Calculated properties

Q: What does r2SCAN give for TiMn<sub>4</sub>Co<sub>10</sub>Ga<sub>5</sub> in R-3m, no. 166?
A: The shear modulus is 96.0 GPa, the modulus of elasticity in tension is 246 GPa, the Poisson's coefficient ν is 0.28, the mass per unit volume is 8.58 g/cm3, the bulk modulus is 185 GPa and the elastic anisotropy index Aᵁ is 1.5.

Q: What does r²SCAN+rVV10 give for SbNSe in P2<sub>1</sub>/c, no. 14?
A: The shear modulus is 4.6 GPa, the modulus of elasticity in tension is 11.5 GPa, the Poisson's coefficient ν is 0.25, the mass per unit volume is 3.71 g/cm3, the bulk modulus is 5.9 GPa and the elastic anisotropy index Aᵁ is 8.4.